Calculated properties

Within HSE06, a neutral Sc vacancy in tetragonal Sc$_{2}$Zn$_{2}$Sn (space group P4/mbm, #127) (supercell size: 30 atoms) is found to have a density of electronic states g(E) within roughly 0.4 eV on either side of the Fermi level of 0.410 states/eV per atom.
Within vdW-DF3-opt2, orthorhombic ZrTl$_{2}$Ga (space group Fmmm, #69) is found to have a density of electronic states g(E) within roughly 0.4 eV on either side of the Fermi level of 0.390 states/eV per atom.
Within OFR2, a F atom occupying a C lattice site (next to 3 Al and 3 Zr) in rhombohedral Al$_{4}$Zr$_{2}$C$_{5}$ (space group R$\bar{3}$m, #166) (sublattice concentration 1/20) is found to have a density of electronic states g(E) within roughly 0.4 eV on either side of the Fermi level of 0.147 states/eV per atom.
hexagonal UPt$_{2}$Sn (space group P6$_{3}$/mmc, #194) was studied in PBEsol, where its density of electronic states g(E) within roughly 0.4 eV on either side of the Fermi level equals 1.635 states/eV per atom, its spin polarization near E$_{F}$ equals 39.76 % and its maximum site-projected spin moment equals 1.157 Bohr magnetons.
Ge substituting for Ga in Ba2Pt3Ga (space group Pmm2) (1 in 4) was studied in HSE06, where its density of electronic states g(E) within roughly 0.4 eV on either side of the Fermi level equals 0.359 states/eV per atom.
Within r²SCAN, a neutral Zn vacancy (site 2 of 4) in monoclinic ordered Sr$_{0.25}$Ca$_{0.75}$Zn$_{2}$ (space group Cm, #8) (supercell size: 36 atoms) is found to have a density of electronic states g(E) within roughly 0.4 eV on either side of the Fermi level of 0.513 states/eV per atom.
Within r²SCAN, a neutral Pt vacancy (site 1 of 5) in RuPt14Pd (space group P4/mmm) (32-atom cell) is found to have a density of electronic states g(E) within roughly 0.4 eV on either side of the Fermi level of 1.354 states/eV per atom.
Within LDA, Sr2Pt4GaAl3 (space group P-4m2) is found to have a density of electronic states g(E) within roughly 0.4 eV on either side of the Fermi level of 0.483 states/eV per atom.
Within r²SCAN, Ge substituting for Si in Ti4Si2CN (space group P-3m1) (1 in 8) is found to have a density of electronic states g(E) within roughly 0.4 eV on either side of the Fermi level of 0.402 states/eV per atom.
Within r2SCAN+SOC, orthorhombic La$_{2}$Ru$_{5}$Si$_{4}$ (space group Fmmm, #69) is found to have a density of electronic states g(E) within roughly 0.4 eV on either side of the Fermi level of 0.317 states/eV per atom.
Pt2TeSe (space group P-6m2) was studied in HSE06, where its density of electronic states g(E) within roughly 0.4 eV on either side of the Fermi level equals 0.445 states/eV per atom.
Within optB86b-vdW, a neutral Mo vacancy in monoclinic TiMoGe$_{4}$ (space group C2/m, #12) (supercell size: 36 atoms) is found to have a density of electronic states g(E) within roughly 0.4 eV on either side of the Fermi level of 0.503 states/eV per atom.
Within PBEsol, tetragonal Sr$_{2}$Mg$_{5}$In$_{3}$ (space group P$\bar{4}$m2, #115) is found to have a density of electronic states g(E) within roughly 0.4 eV on either side of the Fermi level of 0.473 states/eV per atom.
tetragonal W$_{2}$Rh$_{9}$Zn (space group P4/mmm, #123) was studied in rMS-RPBEl, where its density of electronic states g(E) within roughly 0.4 eV on either side of the Fermi level equals 0.703 states/eV per atom.
orthorhombic SnGe$_{2}$ (space group Pmm2, #25) was studied in BEEF-vdW, where its density of electronic states g(E) within roughly 0.4 eV on either side of the Fermi level equals 0.085 states/eV per atom.
A Ge atom occupying a Si lattice site in tetragonal CaMnFeSi$_{2}$ (space group I$\bar{4}$m2, #119) (25% Ge doping) was studied in LDA, where its density of electronic states g(E) within roughly 0.4 eV on either side of the Fermi level equals 0.671 states/eV per atom, its spin polarization near E$_{F}$ equals -27.66 %, its total magnetic moment per cell equals 6.451 Bohr magnetons and its maximum site-projected spin moment equals 1.998 Bohr magnetons.
Within vdW-DF-cx, hexagonal SrAu$_{4}$Zn$_{6}$ (space group P$\bar{6}$m2, #187) is found to have a density of electronic states g(E) within roughly 0.4 eV on either side of the Fermi level of 0.363 states/eV per atom.
hexagonal Ti$_{2}$AlN (space group P6$_{3}$/mmc, #194) was studied in vdW-DF-cx, where its density of electronic states g(E) within roughly 0.4 eV on either side of the Fermi level equals 0.445 states/eV per atom.
Rb substituting for Ba (12-fold site) in Ba2CaAu (space group R3m) (25% Rb) was studied in PBEsol, where its density of electronic states g(E) within roughly 0.4 eV on either side of the Fermi level equals 0.934 states/eV per atom.
trigonal W$_{2}$TiMoTe$_{8}$ (space group P3m1, #156) was studied in r²SCAN, where its density of electronic states g(E) within roughly 0.4 eV on either side of the Fermi level equals 0.225 states/eV per atom.
Pd15AgSn4 (space group P4/mmm) was studied in EV93, where its density of electronic states g(E) within roughly 0.4 eV on either side of the Fermi level equals 0.633 states/eV per atom.
Within r²SCAN, triclinic W$_{2}$Mo$_{2}$Ni (space group P1, #1) is found to have a density of electronic states g(E) within roughly 0.4 eV on either side of the Fermi level of 0.954 states/eV per atom.
Al substituting for Ge (next to 4 Cu and 4 V) in ZrVCu2Ge4 (space group P4mm) (1 in 16) was studied in HSE06, where its density of electronic states g(E) within roughly 0.4 eV on either side of the Fermi level equals 0.235 states/eV per atom.
An Ag atom occupying a Pt lattice site in rhombohedral Pt$_{2}$PdSi$_{4}$ (space group R$\bar{3}$m, #166) (sublattice concentration 1/8) was studied in N12, where its density of electronic states g(E) within roughly 0.4 eV on either side of the Fermi level equals 0.331 states/eV per atom.
Pb substituting for Ta in 1T-TaS2 (space group P-3m1) (1 in 18) was studied in vdW-DF3-opt2 (remark: doubtful: the cells may differ in a second way, such as a distortion that only some of them made, so their differences needn't come from the stated change), where its density of electronic states g(E) within roughly 0.4 eV on either side of the Fermi level equals 0.427 states/eV per atom.
rhombohedral MgYSc$_{2}$Cu$_{4}$ (space group R$\bar{3}$m, #166) was studied in HSE06, where its density of electronic states g(E) within roughly 0.4 eV on either side of the Fermi level equals 0.519 states/eV per atom.
A neutral Bi vacancy in Zr4Bi3 (space group I-43d) (28-atom cell) was studied in r2SCAN+SOC, where its density of electronic states g(E) within roughly 0.4 eV on either side of the Fermi level equals 0.735 states/eV per atom.
Within optB88-vdW, tetragonal Y$_{4}$Rh$_{3}$Pd (space group P4/mmm, #123) is found to have a density of electronic states g(E) within roughly 0.4 eV on either side of the Fermi level of 0.523 states/eV per atom.
A neutral In-on-Sc antisite (site 3 of 3) in Sc5ZrIn4 (space group P4/mmm) (40-atom cell) was studied in PBEsol, where its density of electronic states g(E) within roughly 0.4 eV on either side of the Fermi level equals 0.832 states/eV per atom.
Within LDA, a neutral Sc-on-Bi antisite defect in hexagonal Sc$_{3}$P$_{2}$Bi (space group P6$_{3}$/mmc, #194) (supercell size: 36 atoms) is found to have a density of electronic states g(E) within roughly 0.4 eV on either side of the Fermi level of 0.461 states/eV per atom.
tetragonal Ru$_{4}$Cu$_{3}$Al$_{7}$ (space group P4/mmm, #123) was studied in HSE06, where its density of electronic states g(E) within roughly 0.4 eV on either side of the Fermi level equals 0.222 states/eV per atom, its Voigt–Reuss–Hill shear modulus equals 104.4 GPa, its E$_{VRH}$ equals 260.7 GPa, its elastic constant C$_{11}$ equals 305.6 GPa, its elastic constant C$_{12}$ equals 126.5 GPa and its elastic constant C$_{13}$ equals 102.7 GPa.
Within PBEsol, a neutral Cu vacancy (next to 6 Al and 3 Y) in hexagonal YCuAl (space group P$\bar{6}$2m, #189) (supercell size: 27 atoms) is found to have a density of electronic states g(E) within roughly 0.4 eV on either side of the Fermi level of 0.581 states/eV per atom.